Computed values

1. orthorhombic LaNi [No. 63]: r²SCAN mean density of states in a window of roughly ±0.2 eV centred on EF 0.824 states/eV per atom, average vF 3.999 10⁵ m/s
2. theta-Al2O3 [C2/m], +3.38% shear strain between [100] and [010]: GGA-PBEsol directionally averaged hole effective mass (harmonic mean) 4.248 m0, ΔE vs. the undeformed cell 4.049 meV atom⁻¹, shear stress component 4.070 GPa
3. trigonal Ba3MgTa2Se9 [No. 164]: GGA-PBEsol lowest zone-centre optic mode frequency (negative when imaginary) -68.49 cm⁻¹
4. monoclinic Cd3Pb3Se2Te4 [No. 8]: optPBE-vdW (remark: doubtful: it includes the strain energy of another functional's geometry) formation energy from the elements -0.40 eV/atom
5. tetragonal InGa2Al2P5 [No. 119]: GGA-PBEsol cell length a 3.914 Å, c-axis length 27.73 Å, density 3.621 g/cm³, average nearest-neighbour interatomic distance 2.383 Å, d_min(Al–first shell) 2.374 Å, longest center-to-vertex distance in the Al coordination polyhedron 2.377 Å
6. MgGeH6 [R-3]: rMS-RPBEl average volume per atom 10.1 Å³/atom
7. D022 Pd3In, (001) biaxial strain, ε = -3%: GGA-PBEsol mean density of states in a window of roughly ±0.2 eV centred on EF 0.549 states/eV per atom, average vF 5.372 10⁵ m/s, ΔE vs. the undeformed cell 12.26 meV atom⁻¹, average in-plane stress (tensile positive) -3.906 GPa
8. orthorhombic Cs4Mg2Cd2Sb3As [No. 42], at p = 1.5 GPa: WC calculated electronic band gap 0.35 eV
9. tetragonal Be2SnSiP4 [No. 82]: HSE06 calculated Eg^dir 1.935 eV
10. LiAg2NiO3 [P1]: PBE+U cell length a 4.279 Å, b 9.350 Å, c-axis length 9.397 Å
11. NbMo3S7Se [Cm]: r²SCAN+D3(BJ) average volume per atom 18.5 Å³/atom
12. trigonal CsGeO6Cl [No. 149]: HSE06 calculated electronic band gap 4.20 eV
13. Zr2Ir3CuSi4 [P-4m2]: r²SCAN elastic tensor component C33 249.6 GPa, elastic tensor component C44 71.58 GPa, Voigt-Reuss-Hill Poisson ratio ν_VRH 0.396, polycrystalline longitudinal sound velocity 5.111 km s⁻¹, transverse wave speed cT in a polycrystalline solid 2.125 km s⁻¹, Debye temperature derived from elastic moduli 287.0 K
14. tetragonal NpRu2Ge2 [No. 139]: r²SCAN+SOC net magnetization 0.74 Bohr magnetons per atom
15. monoclinic La2Mo4O15 [No. 14], (001) biaxial strain, ε = +0.5%: optB88-vdW calculated electronic band gap 3.24 eV
16. beta-ZrSi [Cmcm]: r²SCAN formation energy from the elements -0.99 eV/atom; vs measured: ZrSi (phase not stated): formation enthalpy -35.4 kcal/mol (298 K)